Computed values

Formula	Symmetry	System	Functional	Remark	Result
α-Ga2O3	R-3c	-	hybrid DFT (HSE06)	-	Ga self-force constant along the softest principal axis 14.7 eV/Å²; on-site IFC of Ga (intermediate axis) 19.1 eV/Å²; on-site force constant of Ga along the stiffest direction 19.1 eV/Å²
ZB indium(III) arsenide	-	Ga incorporated on the In sublattice, charge-neutral	DFT-PBEsol	the host's gap nearly or wholly closes in this functional	diagonal element of the isotropic on-site force-constant matrix of Ga 7.6 eV/Å²